Simulation summary

## bare TiN(100), reaction [C3H4F3S]* + MoCl5 → Cl* + [C3H4F3S]MoCl4 at a full inhibitor layer of CF3C2H4SH (bound by CF3C2H4SH → C3H4SF3* + ½ H2; 5.6 per nm²), less one molecule per cell,, 1.78 nm² cell, gas at 10 Pa
transition-state theory on optB88-vdW//r2SCAN+rVV10 results
remark: not checked against measurements; from a constrained structure, not a true saddle; in the adsorbed product the ligand only bridges to the surface; other bonds change too; the top may be a constrained point on the way into the layer; with estimated vibrations
log10 of the back-reaction rate constant in s⁻¹ at 400 °C: -2.8

## F-terminated amorphous HfO₂ (6.7 F nm⁻²), reaction MoCl5 → MoCl4* + Cl*, 1.19 nm² cell, gas at 10 Pa
transition-state theory on HSE06-D3(BJ)//r2SCAN+rVV10 results
remark: r2SCAN+rVV10 missed its lab check on sticking probabilities; a lower path may exist; one patch of a glass that a learned potential made; the slab has a lower form
log10 of the back-reaction rate constant in s⁻¹ at 250 °C: 6.8
log₁₀ of the forward reaction rate per surface site (s⁻¹) at 250 °C, back reaction ignored: 4.1

## clean (111) surface of copper, reaction Al(iBu)3 → AlC8H18* + C4H8* + H* (in which further bonds part too; Al(iBu)3 = triisobutylaluminium), 1.48 nm² cell, gas at 10 Pa
transition-state theory on r2SCAN+rVV10 results
remark: this method missed its lab check on sticking probabilities; a lower path may exist; other bonds change too
log10 of the back-reaction rate constant in s⁻¹ at 250 °C: 1.2

## clean (110) surface of tungsten, reaction Hf(NO3)4 → HfN4O12* (with its ring open) at a full inhibitor layer of acetic acid (bound by AcOH → C2H3O2* + ½ H2; 7.4 per nm²), 1.48 nm² cell, gas at 10 Pa
transition-state theory on r2SCAN+rVV10 results
remark: not checked against measurements; from a constrained structure, not a true saddle; its electronic state is in doubt; other bonds change too; the inhibitors move aside, over an unknown barrier; the top may be a constrained point on the way into the layer; with estimated vibrations
log10 of the back-reaction rate constant in s⁻¹ at 250 °C: -19.4
log10 of the reaction probability per surface collision at 250 °C: -11.6